Relaxed structures from a DFT study of Ge on Si's site at the Frank partial of vacancy type in Si (Fd-3m)

They can include metastable forms and reference structures, such as a clean host or a free molecule. Learned potentials proposed many of the starting structures, and made any amorphous part.

The defect in the dipole's cell (GeSi615, charge -2), relaxed in r2SCAN:
616
Lattice="21.269 -20.057 -2.2998 19.0102 20.057 1.6686 0 0 15.3992" pbc="T T T"
Si 31.872 -7.039 -0.557
Si 34.042 -6.03 -0.589
Si 34.061 -3.638 -0.613
Si 29.6 -3.14 -0.61
Si 36.291 -2.775 -0.623
Si 23.005 -13.387 -0.361
Si 23.042 -11.035 -0.365
Si 29.725 -10.603 -0.447
Si 25.272 -10.168 -0.394
Si 25.31 -7.808 -0.394
Si 20.749 -7.298 -0.357
Si 27.499 -6.802 -0.433
Si 20.739 -4.99 -0.351
Si 27.529 -4.425 -0.419
Si 22.943 -4.218 -0.361
Si 18.593 -1.133 -0.365
Si 18.449 -17.269 -0.337
Si 20.719 -16.52 -0.345
Si 20.749 -14.171 -0.341
Si 16.19 -13.317 -0.303
Si 16.206 -10.955 -0.295
Si 18.49 -10.338 -0.329
Si 18.507 -8.019 -0.336
Si 14.021 -6.88 -0.293
Si 14.037 -4.546 -0.328
Si 16.343 -4.166 -0.343
Si 22.76 -1.938 -0.288
Si 11.761 -9.717 -0.196
Si 11.731 -7.33 -0.164
Si 24.868 -1.117 -0.215
Si 7.359 -6.059 -0.084
Si 24.834 1.15 -0.118
Si 7.391 -3.642 -0.042
Si 9.66 -2.89 -0.047
Si 2.819 -0.387 0.043
Si 27.112 1.384 0.041
Si 7.305 0.432 0.13
Si 9.541 -0.353 0.244
Si 30.742 0.368 1.075
Si 32.978 -0.416 1.19
Si 30.751 -3.881 1.32
Si 32.924 -2.851 1.307
Si 13.174 -1.365 1.277
Si 39.707 -0.376 1.304
Si 37.464 0.405 1.278
Si 30.731 -6.307 1.37
Si 15.452 -1.132 1.436
Si 30.622 2.909 1.375
Si 32.891 3.661 1.363
Si 32.925 6.079 1.405
Si 26.374 -13.266 1.537
Si 26.412 -10.891 1.525
Si 28.587 -9.885 1.485
Si 28.636 -7.497 1.479
Si 24.144 -7.143 1.539
Si 26.331 -3.864 1.53
Si 15.418 1.134 1.532
Si 28.551 7.356 1.489
Si 28.521 9.741 1.52
Si 21.866 -17.287 1.577
Si 24.121 -16.494 1.57
Si 17.325 -14.118 1.613
Si 24.148 -14.132 1.561
Si 19.603 -13.419 1.589
Si 19.634 -11.08 1.591
Si 21.891 -10.317 1.565
Si 15.113 -10.093 1.638
Si 21.913 -7.983 1.563
Si 15.112 -7.749 1.626
Si 17.403 -7.24 1.592
Si 17.423 -4.941 1.582
Si 24.14 -4.813 1.554
Si 19.643 -4.226 1.577
Si 12.965 -3.654 1.595
Si 19.608 -1.919 1.569
Si 21.752 -1.151 1.632
Si 17.527 1.955 1.606
Si 26.262 6.901 1.614
Si 21.794 10.357 1.65
Si 24.078 10.975 1.616
Si 24.094 13.337 1.625
Si 12.839 -10.647 1.71
Si 26.078 -1.576 1.715
Si 21.693 1.15 1.683
Si 17.342 4.235 1.679
Si 23.936 4.185 1.665
Si 12.754 4.436 1.739
Si 26.241 4.567 1.653
Si 19.545 5.008 1.67
Si 19.535 7.316 1.676
Si 14.974 7.823 1.714
Si 21.777 8.038 1.656
Si 15.013 10.183 1.714
Si 17.242 11.052 1.685
Si 17.279 13.404 1.682
Si 19.534 14.189 1.662
Si 19.566 16.538 1.668
Si 21.838 17.287 1.661
Si 8.414 -7.001 1.825
Si 10.659 -6.372 1.786
Si 10.661 -3.954 1.836
Si 23.835 1.914 1.786
Si 12.786 6.815 1.753
Si 10.56 10.615 1.767
Si 3.977 -3.558 1.91
Si 6.246 -2.809 1.899
Si 3.992 2.791 1.944
Si 10.682 3.147 1.932
Si 6.224 3.65 1.935
Si 6.243 6.042 1.91
Si 8.413 7.051 1.877
Si 6.192 -0.397 2.03
Si 27.688 0.135 2.024
Si 3.956 0.4 1.98
Si 10.556 0.68 2.226
Si 29.729 -0.665 2.943
Si 12.598 -0.116 3.144
Si 34.091 0.415 3.141
Si 34.06 -3.635 3.235
Si 29.603 -3.133 3.238
Si 36.29 -2.775 3.227
Si 36.327 -0.383 3.191
Si 31.872 -7.039 3.293
Si 34.042 -6.027 3.26
Si 34.036 2.828 3.271
Si 36.306 3.576 3.261
Si 29.623 3.975 3.339
Si 31.869 7.022 3.347
Si 29.725 -10.603 3.403
Si 27.499 -6.8 3.416
Si 27.531 -4.422 3.43
Si 16.45 -1.896 3.381
Si 29.624 6.393 3.386
Si 18.444 -17.269 3.511
Si 20.716 -16.52 3.503
Si 20.749 -14.171 3.509
Si 23.005 -13.387 3.489
Si 16.189 -13.318 3.546
Si 23.042 -11.035 3.485
Si 18.489 -10.338 3.521
Si 25.272 -10.167 3.456
Si 18.507 -8.019 3.514
Si 25.311 -7.807 3.456
Si 20.749 -7.298 3.493
Si 20.739 -4.991 3.498
Si 14.036 -4.546 3.522
Si 16.343 -4.167 3.506
Si 22.943 -4.218 3.489
Si 18.593 -1.133 3.485
Si 18.534 1.168 3.535
Si 14.209 1.593 3.452
Si 25.171 7.769 3.545
Si 25.17 10.113 3.533
Si 27.444 10.669 3.462
Si 16.206 -10.956 3.555
Si 14.021 -6.881 3.557
Si 22.759 -1.938 3.561
Si 24.868 -1.117 3.635
Si 20.678 1.936 3.599
Si 27.318 3.673 3.576
Si 13.953 3.88 3.639
Si 20.64 4.243 3.593
Si 16.144 4.83 3.614
Si 22.859 4.96 3.589
Si 16.141 7.159 3.631
Si 22.881 7.259 3.578
Si 18.371 8 3.606
Si 18.393 10.334 3.606
Si 13.873 10.905 3.645
Si 20.649 11.098 3.58
Si 13.911 13.28 3.634
Si 20.68 13.437 3.582
Si 16.136 14.148 3.61
Si 22.958 14.137 3.558
Si 16.163 16.51 3.602
Si 18.419 17.304 3.596
Si 11.761 -9.717 3.653
Si 11.731 -7.33 3.686
Si 24.833 1.15 3.732
Si 11.649 7.51 3.691
Si 11.698 9.897 3.685
Si 7.358 -6.057 3.766
Si 7.391 -3.641 3.808
Si 9.66 -2.89 3.804
Si 9.554 6.319 3.801
Si 2.819 -0.387 3.893
Si 0.575 0.394 3.868
Si 27.111 1.383 3.891
Si 7.36 2.865 3.863
Si 9.534 3.892 3.85
Si 7.305 0.432 3.98
Si 9.541 -0.353 4.093
Si 30.742 0.369 4.926
Si 32.978 -0.416 5.04
Si 13.174 -1.365 5.127
Si 37.463 0.405 5.128
Si 30.731 -6.305 5.218
Si 30.751 -3.878 5.169
Si 32.925 -2.85 5.157
Si 39.707 -0.376 5.153
Si 30.623 2.909 5.218
Si 32.891 3.661 5.213
Si 28.587 -9.884 5.334
Si 28.636 -7.496 5.328
Si 15.452 -1.132 5.285
Si 32.924 6.078 5.255
Si 28.552 7.351 5.335
Si 21.866 -17.287 5.425
Si 24.121 -16.494 5.418
Si 24.148 -14.132 5.411
Si 19.603 -13.419 5.438
Si 26.374 -13.266 5.387
Si 19.634 -11.08 5.44
Si 26.412 -10.89 5.375
Si 21.891 -10.317 5.414
Si 21.913 -7.983 5.413
Si 17.403 -7.24 5.442
Si 24.144 -7.143 5.388
Si 17.422 -4.941 5.432
Si 24.14 -4.813 5.404
Si 19.643 -4.226 5.427
Si 26.332 -3.863 5.379
Si 12.965 -3.654 5.445
Si 19.608 -1.919 5.419
Si 15.418 1.134 5.382
Si 28.522 9.738 5.367
Si 17.325 -14.118 5.463
Si 15.113 -10.093 5.488
Si 15.112 -7.749 5.476
Si 21.752 -1.151 5.482
Si 21.692 1.15 5.533
Si 17.527 1.955 5.456
Si 17.341 4.235 5.529
Si 23.94 4.184 5.512
Si 26.247 4.565 5.498
Si 19.543 5.008 5.52
Si 26.263 6.9 5.464
Si 19.535 7.316 5.526
Si 21.777 8.038 5.506
Si 21.794 10.357 5.5
Si 24.077 10.976 5.465
Si 17.242 11.051 5.535
Si 24.094 13.337 5.474
Si 17.279 13.403 5.532
Si 19.534 14.188 5.512
Si 19.566 16.538 5.518
Si 21.838 17.287 5.51
Si 12.838 -10.647 5.56
Si 10.66 -6.373 5.636
Si 26.077 -1.576 5.565
Si 23.835 1.913 5.636
Si 12.754 4.435 5.589
Si 12.785 6.814 5.603
Si 14.974 7.822 5.564
Si 15.013 10.182 5.565
Si 10.56 10.615 5.617
Si 8.415 -7.001 5.674
Si 10.661 -3.955 5.686
Si 6.246 -2.809 5.75
Si 8.413 7.051 5.727
Si 3.977 -3.558 5.76
Si 3.956 0.4 5.83
Si 3.994 2.792 5.794
Si 10.681 3.146 5.782
Si 6.225 3.65 5.785
Si 6.243 6.042 5.759
Si 6.192 -0.398 5.88
Si 27.688 0.134 5.874
Si 10.556 0.679 6.076
Si 29.728 -0.665 6.792
Si 36.326 -0.383 7.041
Si 12.598 -0.116 6.994
Si 34.091 0.415 6.991
Si 31.872 -7.04 7.141
Si 34.041 -6.028 7.11
Si 34.06 -3.635 7.085
Si 29.603 -3.133 7.087
Si 36.29 -2.775 7.077
Si 34.036 2.828 7.122
Si 36.306 3.576 7.111
Si 16.45 -1.896 7.231
Si 29.622 3.975 7.181
Si 29.623 6.394 7.234
Si 31.868 7.022 7.196
Si 23.005 -13.387 7.338
Si 23.043 -11.035 7.334
Si 29.725 -10.603 7.253
Si 25.272 -10.167 7.305
Si 25.311 -7.807 7.305
Si 20.749 -7.298 7.343
Si 27.5 -6.8 7.266
Si 20.739 -4.991 7.348
Si 27.531 -4.421 7.28
Si 22.943 -4.218 7.339
Si 18.593 -1.133 7.335
Si 14.209 1.593 7.302
Si 27.444 10.669 7.309
Si 18.449 -17.269 7.358
Si 20.719 -16.52 7.352
Si 20.749 -14.171 7.358
Si 16.189 -13.318 7.396
Si 16.206 -10.956 7.405
Si 18.489 -10.338 7.371
Si 18.507 -8.019 7.364
Si 14.021 -6.88 7.407
Si 14.037 -4.546 7.372
Si 16.343 -4.166 7.356
Si 22.759 -1.938 7.411
Si 18.534 1.168 7.385
Si 20.678 1.936 7.449
Si 27.318 3.672 7.424
Si 20.64 4.243 7.441
Si 22.859 4.96 7.435
Si 22.881 7.259 7.427
Si 25.171 7.769 7.394
Si 25.17 10.113 7.382
Si 20.649 11.098 7.43
Si 20.68 13.437 7.432
Si 22.958 14.137 7.408
Si 18.418 17.304 7.445
Si 11.761 -9.717 7.503
Si 11.731 -7.33 7.536
Si 24.867 -1.117 7.485
Si 13.953 3.879 7.489
Si 16.144 4.83 7.465
Si 16.141 7.159 7.481
Si 11.649 7.509 7.54
Si 18.371 8 7.456
Si 11.698 9.897 7.535
Si 18.393 10.334 7.456
Si 13.872 10.905 7.495
Si 13.911 13.28 7.483
Si 16.136 14.149 7.46
Si 16.163 16.511 7.452
Si 7.359 -6.059 7.616
Si 24.833 1.15 7.582
Si 7.391 -3.642 7.657
Si 9.66 -2.89 7.653
Si 2.819 -0.387 7.743
Si 0.575 0.394 7.718
Si 27.111 1.382 7.741
Si 7.359 2.865 7.713
Si 9.534 3.892 7.7
Si 9.554 6.318 7.651
Si 7.305 0.432 7.83
Si 9.541 -0.353 7.943
Si 30.741 0.368 8.775
Si 32.977 -0.416 8.89
Si 30.752 -3.883 9.017
Si 32.924 -2.851 9.007
Si 13.174 -1.365 8.977
Si 39.708 -0.376 9.003
Si 37.464 0.405 8.977
Si 30.732 -6.308 9.067
Si 15.452 -1.132 9.135
Si 30.621 2.91 9.061
Si 32.891 3.661 9.064
Si 32.924 6.078 9.104
Si 26.373 -13.266 9.237
Si 26.412 -10.891 9.225
Si 28.587 -9.885 9.184
Si 28.636 -7.497 9.178
Si 24.144 -7.143 9.238
Si 26.331 -3.864 9.229
Si 15.418 1.134 9.232
Si 28.551 7.356 9.182
Si 28.521 9.741 9.216
Si 21.865 -17.287 9.275
Si 24.121 -16.494 9.269
Si 17.326 -14.117 9.312
Si 24.148 -14.132 9.261
Si 19.604 -13.419 9.288
Si 19.635 -11.08 9.29
Si 21.891 -10.316 9.264
Si 15.113 -10.093 9.338
Si 21.913 -7.983 9.263
Si 15.112 -7.749 9.326
Si 17.403 -7.24 9.292
Si 17.423 -4.941 9.282
Si 24.14 -4.814 9.254
Si 19.643 -4.225 9.276
Si 12.965 -3.654 9.295
Si 19.608 -1.919 9.269
Si 21.752 -1.151 9.332
Si 17.527 1.955 9.306
Si 26.241 4.566 9.344
Si 26.262 6.901 9.313
Si 21.795 10.357 9.349
Si 24.078 10.975 9.315
Si 24.094 13.337 9.324
Si 12.839 -10.647 9.41
Si 26.076 -1.577 9.415
Si 21.693 1.15 9.383
Si 17.342 4.235 9.379
Si 23.937 4.185 9.36
Si 12.754 4.436 9.439
Si 19.545 5.008 9.37
Si 19.535 7.316 9.376
Si 14.974 7.823 9.413
Si 21.777 8.038 9.355
Si 15.013 10.182 9.414
Si 17.242 11.052 9.385
Si 17.279 13.404 9.381
Si 19.535 14.189 9.362
Si 19.566 16.538 9.368
Si 21.838 17.287 9.36
Si 8.415 -7.002 9.524
Si 10.659 -6.372 9.486
Si 10.661 -3.955 9.536
Si 23.836 1.914 9.486
Si 12.786 6.815 9.453
Si 10.56 10.615 9.466
Si 3.977 -3.558 9.61
Si 6.246 -2.81 9.599
Si 3.993 2.791 9.644
Si 10.682 3.147 9.632
Si 6.224 3.65 9.635
Si 6.243 6.042 9.609
Si 8.413 7.051 9.577
Si 6.192 -0.398 9.73
Si 27.687 0.132 9.724
Si 3.956 0.4 9.68
Si 10.556 0.68 9.926
Si 29.726 -0.68 10.636
Si 12.598 -0.116 10.844
Si 34.092 0.414 10.84
Si 34.061 -3.638 10.934
Si 29.602 -3.142 10.935
Si 36.291 -2.775 10.926
Si 36.327 -0.384 10.89
Si 31.872 -7.039 10.992
Si 34.042 -6.03 10.959
Si 34.045 2.828 10.968
Si 36.312 3.576 10.958
Si 29.606 3.988 11.007
Si 31.869 7.022 11.046
Si 29.725 -10.603 11.103
Si 27.499 -6.803 11.116
Si 27.529 -4.425 11.129
Si 16.45 -1.896 11.081
Si 29.622 6.399 11.08
Si 18.446 -17.27 11.21
Si 20.717 -16.521 11.203
Si 20.749 -14.171 11.209
Si 23.005 -13.387 11.188
Si 16.193 -13.313 11.246
Si 23.042 -11.035 11.184
Si 18.491 -10.336 11.22
Si 25.271 -10.168 11.155
Si 18.508 -8.018 11.214
Si 25.31 -7.808 11.155
Si 20.75 -7.297 11.193
Si 20.74 -4.99 11.198
Si 14.037 -4.546 11.221
Si 16.343 -4.166 11.206
Si 22.943 -4.218 11.189
Si 18.593 -1.133 11.185
Si 18.534 1.168 11.235
Si 14.209 1.593 11.152
Si 25.172 7.769 11.243
Si 25.171 10.113 11.232
Si 27.445 10.668 11.16
Si 16.208 -10.952 11.255
Si 14.021 -6.88 11.256
Si 22.759 -1.938 11.261
Si 24.868 -1.116 11.336
Si 20.678 1.936 11.298
Si 27.311 3.674 11.269
Si 13.954 3.88 11.339
Si 20.642 4.243 11.292
Si 16.145 4.83 11.314
Si 22.861 4.96 11.287
Si 16.141 7.159 11.331
Si 22.881 7.258 11.277
Si 18.371 8 11.306
Si 18.393 10.334 11.305
Si 13.873 10.905 11.344
Si 20.65 11.098 11.28
Si 13.911 13.28 11.332
Si 20.68 13.437 11.282
Si 16.136 14.148 11.309
Si 22.958 14.137 11.258
Si 16.163 16.51 11.301
Si 18.419 17.304 11.295
Si 11.761 -9.717 11.353
Si 11.731 -7.33 11.385
Si 24.835 1.15 11.431
Si 11.649 7.51 11.39
Si 11.698 9.898 11.385
Si 7.359 -6.058 11.466
Si 7.391 -3.642 11.507
Si 9.66 -2.89 11.503
Si 9.554 6.319 11.501
Si 2.819 -0.387 11.593
Si 0.575 0.394 11.568
Si 27.114 1.384 11.591
Si 7.359 2.865 11.563
Si 9.534 3.892 11.55
Si 7.305 0.432 11.68
Si 9.541 -0.353 11.793
Si 30.744 0.322 12.622
Si 32.986 -0.426 12.739
Si 13.174 -1.365 12.827
Si 37.463 0.404 12.828
Si 30.731 -6.306 12.918
Si 30.75 -3.88 12.869
Si 32.929 -2.857 12.857
Si 39.707 -0.376 12.853
Ge 30.62 2.896 12.921
Si 32.926 3.67 12.913
Si 28.587 -9.885 13.034
Si 28.636 -7.497 13.028
Si 15.452 -1.132 12.985
Si 32.929 6.083 12.954
Si 28.552 7.351 13.035
Si 21.865 -17.287 13.125
Si 24.12 -16.494 13.119
Si 24.148 -14.132 13.11
Si 19.604 -13.419 13.138
Si 26.374 -13.266 13.086
Si 19.635 -11.08 13.14
Si 26.412 -10.891 13.074
Si 21.891 -10.316 13.114
Si 21.913 -7.983 13.113
Si 17.403 -7.239 13.142
Si 24.144 -7.142 13.088
Si 17.423 -4.941 13.132
Si 24.14 -4.813 13.103
Si 19.643 -4.225 13.126
Si 26.332 -3.863 13.079
Si 12.965 -3.654 13.145
Si 19.608 -1.918 13.119
Si 15.418 1.134 13.082
Si 28.522 9.738 13.067
Si 17.326 -14.117 13.163
Si 15.114 -10.092 13.188
Si 15.112 -7.748 13.176
Si 21.752 -1.151 13.182
Si 21.693 1.15 13.232
Si 17.527 1.955 13.156
Si 17.342 4.235 13.229
Si 23.941 4.185 13.212
Si 26.247 4.567 13.197
Si 19.545 5.008 13.22
Si 26.262 6.901 13.163
Si 19.536 7.316 13.226
Si 21.777 8.038 13.205
Si 21.795 10.357 13.199
Si 24.078 10.975 13.165
Si 17.242 11.051 13.235
Si 24.094 13.337 13.174
Si 17.279 13.403 13.231
Si 19.534 14.188 13.211
Si 19.566 16.538 13.217
Si 21.838 17.287 13.21
Si 12.839 -10.646 13.26
Si 10.66 -6.373 13.335
Si 26.078 -1.576 13.265
Si 23.837 1.914 13.336
Si 12.754 4.436 13.288
Si 12.785 6.814 13.303
Si 14.974 7.823 13.263
Si 15.013 10.182 13.264
Si 10.56 10.615 13.316
Si 8.415 -7.002 13.374
Si 10.661 -3.955 13.386
Si 6.246 -2.81 13.449
Si 8.413 7.051 13.427
Si 3.977 -3.558 13.46
Si 3.956 0.4 13.529
Si 3.993 2.792 13.494
Si 10.681 3.147 13.481
Si 6.224 3.65 13.485
Si 6.243 6.042 13.459
Si 6.191 -0.398 13.579
Si 27.69 0.135 13.574
Si 10.556 0.68 13.776
Si 29.725 -0.677 14.497
Si 36.327 -0.384 14.741
Si 12.598 -0.116 14.694
Si 34.092 0.414 14.69
Si 34.046 2.828 14.824
Si 36.312 3.576 14.814
Si 16.45 -1.896 14.931
Si 29.606 3.991 14.917
Si 29.622 6.402 14.94
Si 31.869 7.023 14.896
Si 14.209 1.593 15.002
Si 27.445 10.668 15.01
Si 18.534 1.168 15.085
Si 20.678 1.936 15.148
Si 27.308 3.676 15.131
Si 20.642 4.243 15.141
Si 22.861 4.96 15.136
Si 22.881 7.258 15.127
Si 25.172 7.769 15.094
Si 25.171 10.113 15.082
Si 20.65 11.098 15.129
Si 20.68 13.437 15.132
Si 22.958 14.137 15.107
Si 18.418 17.304 15.145
Si 13.954 3.879 15.189
Si 16.145 4.83 15.164
Si 16.141 7.159 15.18
Si 11.649 7.51 15.24
Si 18.371 8 15.156
Si 11.698 9.897 15.235
Si 18.393 10.334 15.155
Si 13.872 10.905 15.194
Si 13.911 13.28 15.183
Si 16.136 14.148 15.159
Si 16.163 16.51 15.151
Si 0.575 0.394 15.417
Si 7.359 2.865 15.413
Si 9.534 3.892 15.4
Si 9.553 6.318 15.35
